Simulation summary

formula	symmetry	case	method	electron work function [eV]
Ta5Fe	P4/mmm	(101) surface, 12.1 Å film	r²SCAN	3.70